{"compound": "AgSbS2", "space_group": "No. 99", "method": "MACE-MPA-0 (machine-learned potential)", "formation energy from the elements [eV atom⁻¹]": -0.14, "experiment": "AgSbS2 (phase not stated): formation enthalpy = -103 kJ/mol (298 K, EMF)"}
{"compound": "BaSrCrNbO6", "space_group": "F-43m", "method": "PBEsol", "remark": "not the ground state", "formation energy from the elements [eV atom⁻¹]": -2.86}
{"compound": "ilmenite-type CaSnO3", "method": "PBEsol", "formation energy from the elements [eV atom⁻¹]": -2.34}
{"compound": "Mg3Se2S", "space_group": "Pm", "method": "r2SCAN", "formation energy from the elements [eV atom⁻¹]": -1.53}
{"compound": "Cu8TiPt2", "space_group": "No. 8", "method": "PET-OMat-S (machine-learned potential)", "formation energy from the elements [eV atom⁻¹]": -0.15}
{"compound": "PbCd2Se3", "space_group": "C2/c", "method": "r2SCAN", "formation energy from the elements [eV atom⁻¹]": -0.66}
{"compound": "Sc4Au2CuGa", "space_group": "No. 166", "method": "r2SCAN", "formation energy from the elements [eV atom⁻¹]": -0.68}
{"compound": "Sc8C4Sb2AsP", "space_group": "No. 44", "method": "PBEsol", "formation energy from the elements [eV atom⁻¹]": -0.85}